Ga4In2Ni2Pt (P-3m1, no. 164); r²SCAN; ρ 8.86 g/cm³; signed distance to the hull of all other phases (positive above) 58 meV atom⁻¹; E_coh 3.85 eV/atom; electronic DOS g(EF) 0.30 per eV per atom
GeNb2Te4 (P2_1/c, no. 14); r²SCAN+rVV10; ρ 6.86 g/cm³; signed distance to the hull of all other phases (positive above) -24 meV atom⁻¹; E_coh 4.49 eV/atom
Al2Ru3Ti (P-3m1, no. 164); revTPSS; ρ 8.26 g/cm³; electronic DOS g(EF) 0.71 per eV per atom
F48Mg8PbSi7 (R-3, no. 148); r²SCAN; ρ 3.28 g/cm³; signed distance to the hull of all other phases (positive above) 15 meV atom⁻¹; E_coh 4.89 eV/atom
AcGeSn (Imma, no. 74); r²SCAN; ρ 7.81 g/cm³; signed distance to the hull of all other phases (positive above) 35 meV atom⁻¹; E_coh 4.20 eV/atom; electronic DOS g(EF) 0.37 per eV per atom
C2Hg2Ta3 (R-3m, no. 166); r²SCAN; ρ 15.21 g/cm³; E_coh 6.07 eV/atom; electronic DOS g(EF) 0.491 per eV per atom
Cs2Ge3Pt (P-62m, no. 189); r²SCAN+rVV10; ρ 5.79 g/cm³; signed distance to the hull of all other phases (positive above) 86 meV atom⁻¹; E_coh 3.60 eV/atom; electronic DOS g(EF) 0.37 per eV per atom
CaN3SiTi4 (Pmma, no. 51); r²SCAN; ρ 3.82 g/cm³; signed distance to the hull of all other phases (positive above) 254 meV atom⁻¹; E_coh 5.71 eV/atom; electronic DOS g(EF) 0.43 per eV per atom
Al2Ge2SrTe3Y2 (Cm, no. 8); r²SCAN+rVV10; ρ 4.93 g/cm³; signed distance to the hull of all other phases (positive above) 62 meV atom⁻¹; E_coh 4.45 eV/atom
Ge3Sb5Ti4 (P-42m, no. 111); r²SCAN; ρ 7.19 g/cm³; signed distance to the hull of all other phases (positive above) 30 meV atom⁻¹; E_coh 4.00 eV/atom; electronic DOS g(EF) 0.37 per eV per atom
Ba2KPt8 (Cm, no. 8), non-spin-polarized; r²SCAN; ρ 14.01 g/cm³; E_coh 5.14 eV/atom; electronic DOS g(EF) 0.442 per eV per atom
Mg2Se4Sn (Pnma, no. 62); r²SCAN+rVV10; ρ 4.60 g/cm³; signed distance to the hull of all other phases (positive above) 10 meV atom⁻¹; E_coh 3.57 eV/atom